At the r²SCAN level, AlZn₂Au₄Ca (R-3m) shows an EFG tensor eigenvalue Vzz for Ca of 0.08 ×10²¹ V/m², a Ca-site field-gradient asymmetry parameter of 0.00, a magnitude of the Ca quadrupole coupling constant of 0.082 MHz, a highest NQR transition frequency for Ca of 0.018 MHz, an EFG tensor eigenvalue Vzz for Zn of 4.47 ×10²¹ V/m² and a Zn-site field-gradient asymmetry parameter of 0.00.

At the r2SCAN+rVV10 level, CsRb3Ag2As2 (Pm) shows an EFG tensor eigenvalue Vzz for Cs of -7.24 ×10²¹ V/m², a Cs-site field-gradient asymmetry parameter of 0.16, a magnitude of the Cs quadrupole coupling constant of 0.601 MHz, a highest NQR transition frequency for Cs of 0.128 MHz, an EFG tensor eigenvalue Vzz for Ag of -20.9 ×10²¹ V/m² and an Ag-site field-gradient asymmetry parameter of 0.12.

At the r2SCAN+rVV10 level, BiBa₆Te₂I₃ (C2/m) shows an EFG tensor eigenvalue Vzz for Bi of 7.52 ×10²¹ V/m², a Bi-site field-gradient asymmetry parameter of 0.05, a magnitude of the Bi quadrupole coupling constant of 76.7 MHz, a highest NQR transition frequency for Bi of 12.8 MHz, an EFG tensor eigenvalue Vzz for Te of 3.52 ×10²¹ V/m² and a Te-site field-gradient asymmetry parameter of 0.00.

According to r²SCAN, ZnIrY₂C (P4/mmm) has an EFG tensor eigenvalue Vzz for Y of -13.5 ×10²¹ V/m², an Y-site field-gradient asymmetry parameter of 0.76, an EFG tensor eigenvalue Vzz for Zn of -3.57 ×10²¹ V/m², a Zn-site field-gradient asymmetry parameter of 0.00, a magnitude of the Zn quadrupole coupling constant of 10.5 MHz and a highest NQR transition frequency for Zn of 3.16 MHz.